r2SCAN on HSE06 geometries predicts that a Mg_In-Sn_In pair in c-In2O3 (charge +1, spin 1/2, on the In site with 6 O at a mean 2.18 Å and the In site with 6 O at a mean 2.19 Å, about C1 symmetry, nucleus: Mg with 6 O at 2.09 to 2.24 Å, part of the defect, 2.09 Å from the atom with the most spin) (remark: the isotropic part lacks core polarization) has an isotropic part of the ²⁵Mg hyperfine tensor of 3.56 MHz and an anisotropic ²⁵Mg hyperfine coupling constant b (A∥ = a + 2b) of -0.17 MHz.
HSE06 predicts that N on O's site next to a vacancy of O in MgO (space group Fm-3m) (charge +2, spin 1/2, about C2 symmetry, nucleus: Mg with 5 O at 2.08 to 2.13 Å and 1 N at 2.22 Å, 2.22 Å from the atom with the most spin, mean of 2 alike) (remark: the isotropic part lacks core polarization) has an isotropic part of the ²⁵Mg hyperfine tensor of 2.55 MHz and an anisotropic ²⁵Mg hyperfine coupling constant b (A∥ = a + 2b) of -0.18 MHz.
PBEsol on HSE06 geometries predicts that a Mg_Al-Mg_Al pair in theta-Al2O3 (charge +1, spin 3/2, on the Al site with 4 O at a mean 1.77 Å and the Al site with 6 O at a mean 1.93 Å, about C1 symmetry, nucleus: Mg with 4 O at 1.85 to 1.93 Å, part of the defect, 1.91 Å from the atom with the most spin) (remark: the isotropic part lacks core polarization) has an isotropic part of the ²⁵Mg hyperfine tensor of 2.42 MHz and an anisotropic ²⁵Mg hyperfine coupling constant b (A∥ = a + 2b) of -0.04 MHz.
HSE06 gives a La_Hf-Mg_Hf pair in HfZrO4 (space group Pc, #7) (polar orthorhombic phase, Hf and Zr in alternate (001) planes, charge 0, spin 1/2, about C1 symmetry, nucleus: Mg with 6 O at 2.00 to 2.27 Å, part of the defect, 3.09 Å from the atom with the most spin) (remark: a lower, rearranged state exists; the isotropic part lacks core polarization) an isotropic part of the ²⁵Mg hyperfine tensor of 0.29 MHz and an anisotropic ²⁵Mg hyperfine coupling constant b (A∥ = a + 2b) of -0.12 MHz.